monoclinic Au4Cu5Zn (C2/m, monoclinic) was studied in DFT (PBEsol), where its lowest optical phonon at the zone centre (negative if imaginary) equals 55.96 cm⁻¹.
In2Ga3N3As2 (Cm) was studied in PET-OMAD-S (machine-learned potential), where its lowest optical phonon at the zone centre (negative if imaginary) equals 61.36 cm⁻¹.